{"compound": "monoclinic HfO2", "space_group": "P21/c", "system": "Sr on Hf's site next to W on Hf's site, charge -2, spin 1, about C1 symmetry, nucleus: Sr with 7 O at 2.27 to 2.47 Å, part of the defect, 3.34 Å from the atom with the most spin", "method": "r2SCAN on HSE06 geometries", "remark": "the isotropic part lacks core polarization", "isotropic hyperfine interaction constant A_iso for ⁸⁷Sr [MHz]": -1.07, "⁸⁷Sr anisotropic hyperfine coupling b (A∥ = a + 2b) [MHz]": -0.13}
{"compound": "tetragonal SrTiO3", "space_group": "I4/mcm", "system": "aluminum-on-titanium substitution adjacent to an oxygen-site vacancy, charge +2, spin 1/2, on the O site with 4 Sr and 2 Ti at a mean 2.49 Å, about C1 symmetry, nucleus: Sr with 12 O at 2.65 to 2.91 Å, 2.79 Å from the atom with the most spin", "method": "r2SCAN on HSE06 geometries", "remark": "some of the distortion may be the host's own; the isotropic part lacks core polarization", "isotropic hyperfine interaction constant A_iso for ⁸⁷Sr [MHz]": 4.67, "⁸⁷Sr anisotropic hyperfine coupling b (A∥ = a + 2b) [MHz]": 0.21}